Calculated properties

Pt₂Al₃, (11-20) film, ≈8 Å thick, Al → Cu substitution at the outermost Al sites by r²SCAN => DOS near EF (about ±0.2 eV) 0.405 states/eV per atom
Sr₃Bi₂Se₆ (No. 166), Sn-on-Bi substitution (Sn_Bi), 1 in every 6 substituted by SCAN+rVV10 (remark: doubtful: it includes the strain energy of another functional's geometry) => ΔE_sub 0.3 eV